Q: What does r²SCAN give for the (001) surface of Ba2NbN3 (C2/c) (19.7 Å film)?
A: The electron affinity is 1.54 eV.

Task: estimate the sX-LDA result for the HKSn(100) surface (Ama2) (d_slab = 11.7 Å).
Answer: computed band gap 0.27 eV

Q: What does vdW-DF3-opt2 give for the Ge2Sn(110) surface (Imma) (hydrogen-terminated film, 4.0 Å thick)?
A: The electron affinity is 3.05 eV.

Q: What does vdW-DF-cx give for the Al5Ti(100) surface (C2/m) (d_slab = 11.7 Å) (remark: doubtful: it includes the strain energy of another functional's geometry)?
A: The surface energy σ is 1.26 J/m^2.

Q: What does r²SCAN give for a Mn-on-Ni substitution (MnNi) in Fe2NNiZn (P4/mmm) (dopant: Mn, 25%)?
A: The unit-cell edge length a is 3.775 angstrom, the length of lattice vector c is 3.850 angstrom, the mean distance between the dopant and its 2 nearest neighbours is 1.982 angstrom and the volume change per atom is 1.464 %.

Q: What does r²SCAN give for Co substituting for V in rutile VO2 (P42/mnm) (12.5% Co)?
A: The DOS within ~0.4 eV of EF is 0.410 states/eV per atom, the spin polarisation near the Fermi level is 93.09 %, the net spin magnetisation per cell is 5.999 μ_B and the maximum local spin moment is 0.995 μ_B.

Task: estimate the LDA result for the Te(0001) surface (P3121) (d_slab = 7.9 Å).
Answer: surface energy σ 0.85 J/m^2

Task: estimate the LDA result for the (110) surface of TiRuFeAl (F-43m) (4.2 Å film) (remark: doubtful: it includes the strain energy of another functional's geometry).
Answer: surface energy σ 2.78 J/m^2

Task: estimate the LDA result for Ge3Sc (Cmcm).
Answer: DOS within ~0.4 eV of EF 0.354 states/eV per atom

Q: What does HSE12s+SOC give for Ag2GeTe3 (Imm2)?
A: The computed band gap is 0.00 eV.
As measured, Ag2GeTe3 (phase not stated) has a band gap of 0.25 eV (existence of the compound disputed).

Task: estimate the TPSS result for AsPRh2Ti2 (P-4m2).
Answer: average volume per atom 16.3 Å^3/atom

Task: estimate the SG4 result for a Bi-on-Cd substitution (BiCd) in orthorhombic perovskite CdO3Sn (1 out of 8) (remark: doubtful).
Answer: substitution energy E_sub 0.40 eV

Task: estimate the HSE06 result for the (001) surface of BaPt4In6 (I-42m) (14.9 Å film) (remark: doubtful: it includes the strain energy of another functional's geometry).
Answer: surface energy σ 1.12 J/m^2

Task: estimate the r²SCAN result for neutral antisite Ni on the Sc sublattice (NiSc) in BIr2NiSc (P4/mmm) (30 atoms per supercell, pure elements as reference) (remark: doubtful).
Answer: formation energy 4.45 eV

Q: What does MACE-MPA-0 (machine-learned potential) give for a P-on-B substitution (PB) (6-fold site) in BFeTa (P31m) (1 out of 9)?
A: The substitution energy E_sub is -0.27 eV.

Q: What does PBEsol give for the (010) surface of Y2IrSi (Amm2) (8.3 Å film)?
A: The computed band gap is 0.00 eV.

Q: What does r²SCAN give for neutral antisite Nb on the Ge sublattice (NbGe) in AsGeNb (P4/nmm) (24 atoms per supercell, pure elements as reference)?
A: The formation energy is 2.25 eV.

Q: What does SevenNet-0 (machine-learned potential) give for a neutral P-on-As antisite (next to 1 Al and 3 Ga) in Ga2AlP2As (P3m1) (36-atom cell, from the pure elements)?
A: The formation energy is -0.23 eV.

Task: estimate the PBEsol result for La2PuB6C3 (R-3m) (remark: not the ground state).
Answer: ρ 7.089 g/cm3, nearest-neighbor distance averaged over all atoms 1.763 angstrom, unit-cell edge length a 6.629 angstrom, length of lattice vector c 11.50 angstrom, mean Pu–neighbor distance (6 nearest neighbors) 2.708 angstrom and mean La–neighbor distance (6 nearest neighbors) 2.686 angstrom

Q: What does r²SCAN give for the Ge3MoPt2(110) surface (Pmc21) (d_slab = 10.1 Å)?
A: The nearest-neighbor distance averaged over all atoms is 2.481 angstrom, the film thickness (nucleus to nucleus) is 9.912 angstrom and the minimum distance between any two atoms is 2.448 angstrom.

Q: What does r²SCAN+D3(BJ) give for AlInTe3 (Cmc21)?
A: The K0 is 27 GPa.

Task: estimate the PBEsol result for the FeIr3Ru(100) surface (C2/m) (d_slab = 9.7 Å).
Answer: surface energy σ 3.17 J/m^2

Task: estimate the LDA result for Bi3Mg4 (I-43d).
Answer: DOS within ~0.4 eV of EF 0.505 states/eV per atom

Q: What does r²SCAN give for Sn6Te5 (C2/m)?
A: The ρ is 6.339 g/cm3, the nearest-neighbor distance averaged over all atoms is 3.097 angstrom, the unit-cell edge length a is 7.348 angstrom, the cell parameter along the b axis is 13.72 angstrom, the length of lattice vector c is 7.593 angstrom and the ∠(a, c) of the conventional cell is 112.4 degrees.

Q: What does PBEsol+SOC give for a neutral missing Al atom (VAl) in AlB6N7 (C2) (periodic cell with 56 atoms)?
A: The net spin magnetisation per cell is 2.999 μ_B, the maximum local spin moment is 0.429 μ_B and the largest orbital moment magnitude on any atom is 0.000 μ_B.

Task: estimate the N12 result for Gd7O12 (R-3).
Answer: maximum local spin moment 6.710 μ_B

Q: What does HSE06@PBE give for the HgNa4P2(11-20) surface (R-3m) (d_slab = 5.0 Å)?
A: The computed lowest direct band-gap energy E_dir is 1.629 eV.

Q: What does HSE06 give for BaLuNiO5Yb (Imm2)?
A: The mean Lu–neighbor distance (7 nearest neighbors) is 2.318 angstrom.

Q: What does PBEsol give for the Al3NiSc3Si2(10-10) surface (P-62m) (d_slab = 11.3 Å)?
A: The electron work function is 3.46 eV.

Task: estimate the PBEsol result for Co7Ga2Sc3 (C2/m).
Answer: unit-cell edge length a 8.498 angstrom, cell parameter along the b axis 4.906 angstrom and length of lattice vector c 8.092 angstrom

Q: What does HISS give for the O5Sc2Sr2(001) surface (C2/m) (d_slab = 11.1 Å)?
A: The computed band gap is 5.25 eV.

Q: What does HSE06 give for Au2BaGeTe4 (I222)?
A: The average volume per atom is 34.3 Å^3/atom.